Relaxed structures from a DFT study of one Mn atom on free-standing pristine monolayer h-BN, at 2% biaxial tension

They can include metastable forms and reference structures, such as a clean host or a free molecule. Learned potentials proposed many of the starting structures, and made any amorphous part.

A slab (B36MnN36, net moment 3 μB), relaxed in r2SCAN+rVV10:
73
Lattice="15.2964 0 0 -7.6482 13.247 0 0 0 14" pbc="T T F"
N 3.829 0.727 5.904
N 6.374 0.728 5.897
N 8.92 0.728 5.898
N 11.464 0.727 5.905
B 2.56 1.464 5.929
B 5.102 1.465 5.902
B 7.647 1.465 5.899
B 10.192 1.465 5.903
B 12.734 1.464 5.929
N 2.548 2.936 5.928
N 5.098 2.936 5.907
N 7.647 2.936 5.902
N 10.195 2.936 5.907
N 12.745 2.936 5.929
N -0.001 2.966 5.926
B -1.272 3.682 5.912
B 1.269 3.682 5.911
B 3.822 3.672 5.912
B 6.372 3.672 5.904
B 8.921 3.672 5.904
B 11.472 3.672 5.913
N 3.823 5.144 5.902
N 6.372 5.144 5.903
N 8.921 5.144 5.903
N 11.471 5.144 5.903
N -1.278 5.153 5.893
N 1.275 5.153 5.892
B -2.551 5.883 5.896
B -0.001 5.885 5.891
B 2.548 5.883 5.895
B 5.097 5.879 5.901
B 7.647 5.878 5.903
B 10.197 5.879 5.901
N -2.551 7.354 5.893
N -0.001 7.356 5.89
N 2.549 7.354 5.893
N 5.097 7.351 5.898
N 7.647 7.351 5.903
N 10.196 7.351 5.898
B -3.825 8.087 5.895
B -1.276 8.089 5.891
B 1.273 8.089 5.891
B 3.822 8.087 5.895
B 6.372 8.085 5.901
B 8.922 8.085 5.901
N -3.824 9.558 5.892
N -1.276 9.561 5.89
N 1.273 9.561 5.89
N 3.821 9.558 5.892
N 6.372 9.558 5.903
N 8.922 9.558 5.903
B -5.097 10.29 5.894
B -2.549 10.295 5.891
B -0.001 10.296 5.891
B 2.546 10.295 5.891
B 5.094 10.29 5.893
B 7.647 10.289 5.914
N -5.093 11.761 5.887
N -2.548 11.767 5.893
N -0.001 11.768 5.893
N 2.545 11.767 5.893
N 5.09 11.761 5.887
N 7.647 11.766 5.929
B -6.361 12.497 5.904
B -3.819 12.502 5.895
B -1.274 12.504 5.895
B 1.271 12.504 5.895
B 3.816 12.502 5.895
B 6.358 12.497 5.904
N 1.29 0.715 5.967
N 14.004 0.715 5.965
B -0.002 1.493 6.118
Mn 0.008 0.549 8.113

A slab (B36MnN36, net moment 3 μB), relaxed in r2SCAN+rVV10:
73
Lattice="15.2964 0 0 -7.6482 13.247 0 0 0 14" pbc="T T F"
N 1.273 0.723 5.286
N 3.823 0.723 5.297
N 6.372 0.723 5.3
N 8.922 0.723 5.3
N 11.471 0.723 5.297
N 14.021 0.723 5.286
B -0.001 1.457 5.28
B 2.549 1.459 5.292
B 5.098 1.459 5.299
B 7.647 1.459 5.3
B 10.196 1.459 5.299
B 12.745 1.459 5.292
N -0.001 2.931 5.274
N 2.548 2.931 5.291
N 5.098 2.931 5.299
N 7.647 2.931 5.3
N 10.196 2.931 5.299
N 12.746 2.931 5.291
B -1.278 3.668 5.284
B 1.275 3.668 5.285
B 3.824 3.667 5.297
B 6.373 3.667 5.3
B 8.922 3.667 5.3
B 11.47 3.667 5.297
N -1.276 5.139 5.292
N 1.274 5.139 5.292
N 3.823 5.139 5.298
N 6.372 5.139 5.3
N 8.922 5.139 5.3
N 11.471 5.139 5.298
B -2.551 5.875 5.297
B -0.001 5.875 5.295
B 2.549 5.875 5.297
B 5.098 5.875 5.3
B 7.647 5.875 5.3
B 10.196 5.875 5.3
N -2.551 7.347 5.299
N -0.001 7.346 5.298
N 2.548 7.347 5.299
N 5.098 7.347 5.3
N 7.647 7.347 5.3
N 10.196 7.347 5.3
B -3.825 8.083 5.3
B -1.276 8.083 5.3
B 1.274 8.083 5.3
B 3.823 8.083 5.3
B 6.372 8.083 5.3
B 8.922 8.083 5.3
N -3.825 9.555 5.3
N -1.276 9.555 5.3
N 1.274 9.555 5.3
N 3.823 9.555 5.3
N 6.372 9.554 5.299
N 8.922 9.554 5.299
B -5.1 10.29 5.299
B -2.551 10.291 5.3
B -0.001 10.291 5.3
B 2.548 10.291 5.3
B 5.098 10.29 5.299
B 7.647 10.29 5.299
N -5.1 11.762 5.298
N -2.551 11.762 5.3
N -0.001 11.762 5.3
N 2.548 11.762 5.3
N 5.098 11.762 5.298
N 7.647 11.762 5.295
B -6.375 12.497 5.294
B -3.825 12.498 5.298
B -1.276 12.498 5.3
B 1.274 12.498 5.3
B 3.823 12.498 5.298
B 6.372 12.497 5.294
Mn -0.015 2.396 8.726

A slab (B36MnN36, net moment 3 μB), relaxed in r2SCAN+rVV10:
73
Lattice="15.2964 0 0 -7.6482 13.247 0 0 0 14" pbc="T T F"
N 1.272 0.736 5.28
N 3.822 0.736 5.296
N 6.371 0.736 5.305
N 8.921 0.736 5.307
N 11.47 0.736 5.305
N 14.019 0.736 5.296
B -0.004 1.473 5.289
B 2.549 1.473 5.288
B 5.097 1.472 5.303
B 7.646 1.472 5.307
B 10.195 1.472 5.307
B 12.744 1.472 5.303
N -0.002 2.943 5.296
N 2.547 2.943 5.295
N 5.097 2.943 5.303
N 7.646 2.943 5.307
N 10.195 2.943 5.306
N 12.744 2.943 5.303
B -1.278 3.68 5.302
B 1.272 3.68 5.299
B 3.823 3.68 5.302
B 6.372 3.679 5.306
B 8.921 3.679 5.307
B 11.47 3.679 5.306
N -1.277 5.151 5.305
N 1.272 5.151 5.304
N 3.822 5.151 5.305
N 6.371 5.151 5.307
N 8.921 5.151 5.307
N 11.47 5.151 5.306
B -2.552 5.887 5.306
B -0.002 5.887 5.305
B 2.547 5.887 5.306
B 5.097 5.887 5.307
B 7.646 5.887 5.307
B 10.195 5.887 5.307
N -2.552 7.359 5.307
N -0.002 7.359 5.307
N 2.547 7.359 5.307
N 5.096 7.359 5.307
N 7.646 7.359 5.307
N 10.195 7.359 5.307
B -3.826 8.095 5.307
B -1.277 8.095 5.307
B 1.272 8.095 5.307
B 3.822 8.095 5.307
B 6.371 8.095 5.307
B 8.921 8.095 5.306
N -3.827 9.567 5.306
N -1.277 9.567 5.307
N 1.272 9.567 5.307
N 3.822 9.567 5.307
N 6.371 9.567 5.306
N 8.921 9.567 5.304
B -5.101 10.302 5.303
B -2.552 10.303 5.306
B -0.002 10.303 5.307
B 2.547 10.303 5.307
B 5.096 10.303 5.306
B 7.646 10.302 5.303
N -5.101 11.775 5.297
N -2.552 11.775 5.304
N -0.002 11.775 5.307
N 2.547 11.775 5.307
N 5.097 11.775 5.304
N 7.646 11.775 5.297
B -6.376 12.508 5.289
B -3.826 12.511 5.3
B -1.277 12.511 5.306
B 1.272 12.511 5.307
B 3.822 12.511 5.306
B 6.371 12.511 5.3
Mn 1.348 0.771 8.72

A slab (B36MnN36, net moment 3 μB), relaxed in r2SCAN+rVV10:
73
Lattice="15.2964 0 0 -7.6482 13.247 0 0 0 14" pbc="T T F"
N 1.269 0.731 5.263
N 3.818 0.731 5.279
N 6.368 0.731 5.286
N 8.917 0.731 5.287
N 11.467 0.731 5.285
N 14.016 0.731 5.275
B -0.007 1.468 5.268
B 2.545 1.468 5.271
B 5.093 1.468 5.284
B 7.642 1.467 5.287
B 10.192 1.467 5.287
B 12.74 1.468 5.282
N -0.006 2.939 5.272
N 2.544 2.939 5.276
N 5.093 2.939 5.284
N 7.642 2.939 5.287
N 10.192 2.939 5.287
N 12.741 2.939 5.283
B -1.282 3.676 5.28
B 1.269 3.676 5.277
B 3.819 3.676 5.283
B 6.368 3.675 5.287
B 8.917 3.675 5.287
B 11.466 3.675 5.286
N -1.281 5.147 5.284
N 1.269 5.147 5.283
N 3.818 5.147 5.285
N 6.368 5.147 5.287
N 8.917 5.147 5.287
N 11.466 5.147 5.287
B -2.555 5.883 5.286
B -0.006 5.883 5.285
B 2.544 5.883 5.286
B 5.093 5.883 5.287
B 7.642 5.883 5.287
B 10.192 5.883 5.287
N -2.555 7.355 5.287
N -0.006 7.355 5.287
N 2.544 7.355 5.287
N 5.093 7.355 5.287
N 7.642 7.355 5.287
N 10.192 7.355 5.287
B -3.83 8.091 5.287
B -1.28 8.091 5.287
B 1.269 8.091 5.287
B 3.818 8.091 5.288
B 6.368 8.091 5.287
B 8.917 8.091 5.287
N -3.83 9.563 5.287
N -1.281 9.563 5.287
N 1.269 9.563 5.288
N 3.818 9.563 5.287
N 6.368 9.563 5.287
N 8.917 9.563 5.286
B -5.105 10.298 5.285
B -2.555 10.299 5.287
B -0.006 10.299 5.288
B 2.544 10.299 5.288
B 5.093 10.299 5.287
B 7.642 10.298 5.285
N -5.105 11.77 5.281
N -2.555 11.771 5.286
N -0.006 11.771 5.287
N 2.544 11.771 5.287
N 5.093 11.771 5.285
N 7.643 11.77 5.28
B -6.379 12.505 5.274
B -3.83 12.506 5.282
B -1.28 12.507 5.287
B 1.269 12.507 5.287
B 3.818 12.507 5.286
B 6.368 12.506 5.281
Mn 0.958 1.446 8.737

A slab (B36MnN36, net moment 3 μB), relaxed in r2SCAN+rVV10:
73
Lattice="15.2964 0 0 -7.6482 13.247 0 0 0 14" pbc="T T F"
Mn -6.53 12.423 5.257
N 1.266 0.739 8.741
N 3.815 0.739 8.728
N 6.365 0.739 8.723
N 8.914 0.739 8.722
N 11.463 0.739 8.724
N 14.013 0.739 8.729
B -0.01 1.476 8.732
B 2.541 1.476 8.731
B 5.09 1.475 8.724
B 7.639 1.475 8.722
B 10.189 1.475 8.722
B 12.738 1.475 8.724
N -0.009 2.947 8.726
N 2.541 2.947 8.726
N 5.09 2.947 8.723
N 7.639 2.947 8.722
N 10.189 2.947 8.722
N 12.738 2.947 8.723
B -1.284 3.683 8.724
B 1.266 3.683 8.725
B 3.816 3.683 8.724
B 6.365 3.683 8.722
B 8.914 3.683 8.722
B 11.463 3.683 8.722
N -1.284 5.154 8.723
N 1.266 5.154 8.723
N 3.815 5.154 8.723
N 6.365 5.155 8.722
N 8.914 5.155 8.722
N 11.463 5.155 8.722
B -2.558 5.891 8.722
B -0.009 5.891 8.723
B 2.541 5.891 8.723
B 5.09 5.89 8.722
B 7.639 5.89 8.722
B 10.189 5.89 8.722
N -2.558 7.362 8.723
N -0.009 7.362 8.722
N 2.541 7.362 8.722
N 5.09 7.362 8.723
N 7.639 7.362 8.723
N 10.189 7.362 8.723
B -3.833 8.098 8.724
B -1.284 8.098 8.723
B 1.266 8.098 8.722
B 3.815 8.098 8.723
B 6.365 8.098 8.724
B 8.914 8.098 8.724
N -3.833 9.57 8.726
N -1.284 9.57 8.723
N 1.266 9.57 8.722
N 3.815 9.57 8.724
N 6.365 9.57 8.727
N 8.914 9.57 8.729
B -5.107 10.305 8.732
B -2.558 10.306 8.725
B -0.009 10.306 8.723
B 2.54 10.306 8.723
B 5.09 10.306 8.726
B 7.639 10.305 8.733
N -5.107 11.778 8.741
N -2.558 11.778 8.726
N -0.009 11.778 8.723
N 2.541 11.778 8.723
N 5.09 11.778 8.727
N 7.639 11.778 8.743
B -6.382 12.514 8.743
B -3.832 12.514 8.731
B -1.283 12.514 8.724
B 1.266 12.514 8.722
B 3.815 12.514 8.724
B 6.363 12.514 8.733

A slab (B36MnN36, net moment 3 μB), relaxed in r2SCAN+rVV10:
73
Lattice="15.2964 0 0 -7.6482 13.247 0 0 0 14" pbc="T T F"
Mn 0.136 1.307 5.253
N 1.272 0.726 8.747
N 3.821 0.726 8.731
N 6.37 0.726 8.725
N 8.92 0.726 8.725
N 11.469 0.726 8.729
N 14.018 0.726 8.744
B -0.004 1.462 8.746
B 2.547 1.462 8.737
B 5.096 1.462 8.727
B 7.645 1.462 8.724
B 10.194 1.462 8.725
B 12.743 1.462 8.734
N -0.003 2.934 8.743
N 2.546 2.933 8.732
N 5.096 2.933 8.726
N 7.645 2.933 8.723
N 10.194 2.933 8.724
N 12.744 2.933 8.73
B -1.279 3.67 8.733
B 1.272 3.67 8.734
B 3.821 3.67 8.727
B 6.37 3.669 8.724
B 8.919 3.669 8.723
B 11.468 3.67 8.724
N -1.278 5.141 8.727
N 1.271 5.141 8.729
N 3.821 5.141 8.726
N 6.37 5.141 8.723
N 8.919 5.141 8.722
N 11.469 5.141 8.723
B -2.553 5.877 8.724
B -0.003 5.877 8.727
B 2.546 5.877 8.726
B 5.096 5.877 8.724
B 7.645 5.877 8.722
B 10.194 5.877 8.722
N -2.553 7.349 8.723
N -0.003 7.349 8.725
N 2.546 7.349 8.725
N 5.095 7.349 8.724
N 7.645 7.349 8.723
N 10.194 7.349 8.722
B -3.827 8.085 8.723
B -1.278 8.085 8.724
B 1.271 8.085 8.725
B 3.821 8.085 8.725
B 6.37 8.085 8.724
B 8.919 8.085 8.723
N -3.827 9.557 8.725
N -1.278 9.557 8.725
N 1.271 9.557 8.725
N 3.821 9.557 8.726
N 6.37 9.557 8.726
N 8.919 9.557 8.726
B -5.102 10.293 8.726
B -2.553 10.293 8.725
B -0.003 10.293 8.725
B 2.546 10.293 8.726
B 5.095 10.293 8.727
B 7.645 10.292 8.727
N -5.102 11.765 8.731
N -2.553 11.765 8.727
N -0.003 11.765 8.725
N 2.546 11.765 8.726
N 5.096 11.765 8.73
N 7.645 11.765 8.733
B -6.377 12.5 8.737
B -3.827 12.501 8.729
B -1.278 12.501 8.726
B 1.271 12.501 8.725
B 3.821 12.501 8.728
B 6.37 12.5 8.735

A slab (B36MnN36, net moment 3 μB), relaxed in r2SCAN+rVV10:
73
Lattice="15.2964 0 0 -7.6482 13.247 0 0 0 14" pbc="T T F"
N 1.276 0.741 5.271
N 3.826 0.741 5.284
N 6.375 0.741 5.287
N 8.925 0.741 5.287
N 11.474 0.741 5.283
N 14.023 0.741 5.27
B 0.002 1.478 5.273
B 2.552 1.478 5.28
B 5.101 1.477 5.287
B 7.65 1.477 5.288
B 10.199 1.477 5.286
B 12.747 1.478 5.28
N 0.002 2.949 5.28
N 2.551 2.949 5.284
N 5.101 2.949 5.287
N 7.65 2.949 5.288
N 10.199 2.949 5.287
N 12.749 2.949 5.284
B -1.273 3.685 5.284
B 1.277 3.685 5.284
B 3.826 3.685 5.286
B 6.375 3.685 5.288
B 8.924 3.685 5.288
B 11.474 3.685 5.287
N -1.273 5.157 5.287
N 1.276 5.157 5.286
N 3.826 5.157 5.287
N 6.375 5.157 5.288
N 8.925 5.157 5.288
N 11.474 5.157 5.288
B -2.548 5.893 5.288
B 0.002 5.893 5.287
B 2.551 5.893 5.287
B 5.101 5.893 5.288
B 7.65 5.893 5.288
B 10.199 5.893 5.288
N -2.548 7.365 5.288
N 0.002 7.365 5.288
N 2.551 7.365 5.287
N 5.1 7.365 5.287
N 7.65 7.365 5.287
N 10.199 7.365 5.288
B -3.822 8.1 5.288
B -1.273 8.101 5.288
B 1.276 8.101 5.288
B 3.826 8.101 5.287
B 6.375 8.1 5.287
B 8.925 8.1 5.287
N -3.823 9.573 5.287
N -1.273 9.573 5.288
N 1.276 9.573 5.287
N 3.826 9.573 5.286
N 6.375 9.572 5.284
N 8.924 9.572 5.284
B -5.097 10.308 5.284
B -2.548 10.308 5.287
B 0.002 10.308 5.288
B 2.551 10.308 5.287
B 5.1 10.308 5.284
B 7.65 10.307 5.28
N -5.097 11.78 5.28
N -2.548 11.78 5.286
N 0.002 11.78 5.287
N 2.551 11.78 5.286
N 5.1 11.78 5.279
N 7.65 11.78 5.27
B -6.371 12.516 5.273
B -3.822 12.516 5.284
B -1.273 12.516 5.287
B 1.276 12.516 5.287
B 3.825 12.516 5.283
B 6.374 12.516 5.272
Mn 15.23 0.015 8.73

A slab (B36MnN36, net moment 3 μB), relaxed in r2SCAN+rVV10:
73
Lattice="15.2964 0 0 -7.6482 13.247 0 0 0 14" pbc="T T F"
Mn 7.227 11.951 5.275
N 1.273 0.75 8.707
N 3.822 0.75 8.7
N 6.371 0.75 8.698
N 8.921 0.75 8.698
N 11.47 0.75 8.702
N 14.019 0.75 8.711
B -0.002 1.486 8.706
B 2.548 1.486 8.701
B 5.097 1.486 8.698
B 7.646 1.486 8.697
B 10.195 1.486 8.698
B 12.744 1.487 8.703
N -0.002 2.958 8.701
N 2.547 2.958 8.699
N 5.097 2.958 8.697
N 7.646 2.958 8.696
N 10.195 2.958 8.697
N 12.745 2.958 8.699
B -1.277 3.694 8.698
B 1.273 3.694 8.698
B 3.822 3.694 8.697
B 6.371 3.694 8.696
B 8.921 3.694 8.696
B 11.47 3.694 8.697
N -1.277 5.166 8.697
N 1.273 5.166 8.697
N 3.822 5.166 8.697
N 6.371 5.166 8.697
N 8.921 5.166 8.696
N 11.47 5.166 8.696
B -2.552 5.902 8.696
B -0.002 5.902 8.697
B 2.547 5.902 8.697
B 5.097 5.902 8.697
B 7.646 5.901 8.697
B 10.195 5.902 8.696
N -2.552 7.374 8.697
N -0.002 7.374 8.697
N 2.547 7.374 8.698
N 5.097 7.374 8.699
N 7.646 7.374 8.699
N 10.195 7.374 8.698
B -3.826 8.11 8.698
B -1.277 8.11 8.697
B 1.273 8.11 8.698
B 3.822 8.109 8.699
B 6.371 8.109 8.701
B 8.921 8.109 8.7
N -3.826 9.582 8.699
N -1.277 9.582 8.698
N 1.273 9.582 8.698
N 3.822 9.582 8.701
N 6.371 9.581 8.708
N 8.921 9.581 8.706
B -5.101 10.317 8.704
B -2.551 10.318 8.698
B -0.002 10.317 8.698
B 2.547 10.317 8.7
B 5.096 10.317 8.707
B 7.646 10.315 8.714
N -5.101 11.789 8.707
N -2.551 11.789 8.699
N -0.002 11.789 8.698
N 2.547 11.789 8.701
N 5.097 11.789 8.712
N 7.646 11.789 8.725
B -6.374 12.526 8.714
B -3.826 12.526 8.701
B -1.277 12.525 8.698
B 1.272 12.525 8.698
B 3.821 12.526 8.704
B 6.37 12.526 8.718
